Calculated properties

Crystal; Space group; System; Functional; EA [eV]
CaIn₂As₂ (0001) surface; R3̄m; In-terminated, with As beneath, from the bulk band edges; r²SCAN+rVV10; 3.9
K₂PdP₂ (1 1 0) surface; Cmcm; K-terminated, with P beneath, from the bulk band edges; HSE; 0.5
SrGe₂F₆ (0 0 1) surface; C2/m; Ge-terminated, with F beneath, from the bulk band edges; r²SCAN+rVV10; 2.4
Cu₄CdZnSn₂S₈ (1 1 0) surface; P4̄2m; CdZnSn₂S₄-terminated, with Cu₄S₄ beneath, from the bulk band edges; HSE; 4.5
Sr₃Nb₂O₈ (011̄5) surface; R3̄m; O-terminated, with 2 O beneath, from the bulk band edges; r²SCAN; 1.7
HgCd₄Se₅ (112̄0) surface; R3m; HgCd₄Se₅-terminated, with HgCd₄Se₅ beneath, from the bulk band edges; r²SCAN+rVV10; 5.3
InAl₇N₈ (0 2 1) surface; Cm; Al₄N₃-terminated, with N beneath, from the bulk band edges; r²SCAN; 2.4
PtSnSe; Pca21; (021) surface, ending in half a plane of Se over Pt, from the bulk band edges; r²SCAN; 4.9
InTeS (0 0 1) surface; P2₁/c; InTeS-terminated, with InTeS beneath, from the bulk band edges; r²SCAN+rVV10; 5.2
C40 CrSi2; P6222; (10-11) surface, ending in Si over CrSi, from the bulk band edges; r²SCAN; 4.1
stannite CuZn₂InS₄ (0 0 1) surface; -; terminated by a half layer of Zn, with 2 S beneath, from the bulk band edges; HSE; 3.6
palladium(II) oxide chloride (1 0 1) surface; I4₁/amd; Cl-terminated, with Pd beneath, from the bulk band edges; HSE; 4.8
Sc₂CrF₈ (0 1 0) surface; C2/m; terminated by 2 F, with Sc₂CrF₄ beneath, from the bulk band edges; HSE; 2.0
Mg5SeS4; I4/mmm; (110) surface, ending in Mg5SeS4 over Mg5SeS4, from the bulk band edges; r²SCAN; 2.3
SrHfO3; Pnma; (010) surface, ending in O over Hf, from the bulk band edges; HSE; 0.8
CuV3O8; P-1; (001) surface, ending in Cu over O, from the bulk band edges; r²SCAN; 5.5